Calculated properties

AlAu₂BaGa (space group P4/nmm), (100) surface, 4.6 Å film | DFT-PBEsol | near-Fermi-level density of states (DOS, window half-width ≈ 0.2 eV) 0.681 states/eV per atom
Cs2KI3 (space group P-3m1) | DFT-PBEsol | min. optical phonon freq. at Γ (imag. as negative) 34.21 cm-1
TiCu2 (space group P63/mmc), (10-10) surface, 12.5 Å film | HSE12 | magnetization M 0.7 μ_B/atom
MgPd₆Zn₅ (space group Cmmm), (010) surface, 12.3 Å film | r2SCAN+D3(BJ) | surface energy γ 1.9 J/m2
strontium fluorotitanate (space group R3̄m) | DFT-HSE06 | mean atomic volume 13 Å³/atom
GaI₄Y (space group C2/m), nanosheet, 2 layers | rVV10 | ionization energy 5.5 eV
GeSi₇Ti₆Zr₂ (space group Cm), neutral Si monovacancy (V_Si) (site 1 of 5), 32-atom cell | DFT-r2SCAN | near-Fermi-level density of states (DOS, window half-width ≈ 0.4 eV) 0.498 states/eV per atom
NiRb₂Sb₂, slab cut parallel to the (100) plane, about 7 Å thick (on the ordered crystal's own axes), with Bi for the outermost Sb | DFT-PBEsol | calculated energy band gap 0.3 eV
Y3Pt12Sn (space group P4/mmm), neutral Sn interstitial, 32-atom cell, from the pure elements | SevenNet-l3i5 (machine-learned potential) | formation energy 2.5 eV
CsFeH₄Rb (space group I4̄m2) | PBEsol+SOC | near-Fermi-level density of states (DOS, window half-width ≈ 0.4 eV) 0.770 states/eV per atom | largest local spin magnetic moment μ_spin 2.032 μB | maximum absolute local orbital moment 0.197 μB
MoS₂TaTe₂ (space group Pm) | DFT (LDA) | near-Fermi-level density of states (DOS, window half-width ≈ 0.4 eV) 0.569 states/eV per atom
As₂Hf₆V (space group P31m), Zr atom occupying a Hf lattice site (Zr_Hf) (12-fold site), 1 in 18 | OFR2 (remark: doubtful: it includes the strain energy of another functional's geometry) | energy of substitution 0.0 eV
MoReS₆Ta, neutral antisite Mo on the S sublattice (Mo_S) (next to 1 Re and 2 Ta) in a sheet, 27-atom cell | r2SCAN+rVV10 (remark: doubtful) | EA 4.8 eV
Hf4InGaN2 (space group P-6m2), O substituting for N, 1 in 8 | DFT-r2SCAN (remark: doubtful) | energy of substitution -0.7 eV
Ti2CN (space group P3m1), V substituting for Ti (site 6 of 6), 1 in 24 | DFT-PBEsol | near-Fermi-level density of states (DOS, window half-width ≈ 0.4 eV) 0.312 states/eV per atom | spin polarisation of the electronic states near the Fermi level 1.57 % | largest local spin magnetic moment μ_spin 0.809 μB
Ca3AuAl3Ge2 (space group P31m), Zn substituting for Al, 1 in 9 | r2SCAN+SOC | near-Fermi-level density of states (DOS, window half-width ≈ 0.4 eV) 0.159 states/eV per atom
Ge₂LaPt (space group Cmcm) | PET-OMat-S (machine-learned potential) | θD^el 246.1 K
C₄Cr₅O₄V₃ (space group Cm) | DFT-r2SCAN (remark: doubtful: the cells may be in different spin or electronic states, so their differences needn't come from the stated change) | mean atomic volume 9 Å³/atom
KAg3Te2 (space group C2/m), (110) surface, 8.6 Å film | DFT-r2SCAN | ionization energy 4.2 eV
As₄HfPd₄Zr₂ (space group P1), neutral antisite As on the Zr sublattice (As_Zr) (15-fold site), 33-atom cell | DFT-r2SCAN | near-Fermi-level density of states (DOS, window half-width ≈ 0.4 eV) 0.252 states/eV per atom
AlGaScZn (space group Pmmm), neutral antisite Sc on the Al sublattice (Sc_Al), 32-atom cell, from the pure elements | DFT-PBEsol | formation energy 0.6 eV
MnAgAl2 (space group P4/mmm) | DFT-HSE06 | magnetization M 0.8 μ_B/atom
RuSiTa (space group Pnma), neutral Si monovacancy (V_Si), 24-atom cell, from the pure elements | DFT-PBEsol | formation energy 4.0 eV
GeO₃Sn (space group P2₁/c), nanosheet, 2 layers | DFT-r2SCAN | hole effective mass (harmonic mean over directions) 1.083 m_e